Computed values

According to r²SCAN, CdTe (cadmium telluride) (space group F-43m) (in tension along [110], other stresses relaxed) has a Cd-Te bond length (most elongated bond of this type) under a tensile strain of 0% of 2.838 angstrom, a Cd-Te bond length (most elongated bond of this type) under a tensile strain of 1% of 2.843 angstrom, a Cd-Te bond length (most elongated bond of this type) under a tensile strain of 2.5% of 2.852 angstrom, a Cd-Te bond length (most elongated bond of this type) under a tensile strain of 5% of 2.869 angstrom, a Cd-Te bond length (most elongated bond of this type) under a tensile strain of 7.5% of 2.888 angstrom and a Cd-Te bond length (most elongated bond of this type) under a tensile strain of 10% of 2.910 angstrom.